Calculated properties

Within hybrid DFT (HSE06), interstitial H in ZnInGaO4 (space group R3m) (ordered model, charge +1) (remark: its small supercell probably lowers the symmetry; rough, as an atom is too loosely held to be harmonic) is found to have a stretching force constant between H and O (the nearest O) of 47.5 eV/Å², a stretching force constant between H and O (the 2nd to 3rd nearest O) of -0.6 eV/Å², a stretching force constant between H and Zn (the 2 nearest Zn) of 2.3 eV/Å², a stretching force constant between H and Zn (the 3rd nearest Zn) of 2.1 eV/Å², a stretching force constant between H and O (the 4th nearest O) of -0.6 eV/Å² and a stretching force constant between H and In (the nearest In) of 1.8 eV/Å².
A P dopant on a Si site in low quartz (silicon dioxide) (net spin 1 μB at charge 0 and 0 μB at charge -1, in a metastable form at charge -1) was studied in DD-r²SCAN (remark: one charge is never the lowest (negative U); such barriers missed their lab check, and real ones can be far lower), where its classical capture barrier from the configuration-coordinate curves (electron capture at charge 0) equals 0.06 eV and its Marcus capture barrier (electron capture at charge 0) equals 0.07 eV.